{"formula": "hydroxylated α-cristobalite SiO2(101) (single silanols, 4.9 OH/nm²)", "case": "reaction O-Si(OEt)3* + N2H4 → O-Si(OEt)2(NHNH2)* + EtOH (co-reactant's ligand exchange; following O-H* + Si(OEt)4 → O-Si(OEt)3* + EtOH; the grafted Si is bonded to one O of the surface), A_cell = 1.63 nm²", "xc": "transition-state theory on r²SCAN+rVV10", "remark": "this method missed its lab check on barriers; a higher saddle may lie on the way; the products lie above the transition state", "log10(r/s⁻¹) per free site from the gas at 1 Torr and 200 °C": -3.7, "log10(r/s⁻¹) per free site from the gas at 1 Torr and 300 °C": -3.0, "log10(r/s⁻¹) per free site from the gas at 1 Torr and 400 °C": -2.4, "log10 surface reaction rate constant (s⁻¹, from the adsorbed state, 100 °C)": -5.1, "log10 surface reaction rate constant (s⁻¹, from the adsorbed state, 200 °C)": -1.7, "log10 surface reaction rate constant (s⁻¹, from the adsorbed state, 300 °C)": 0.6}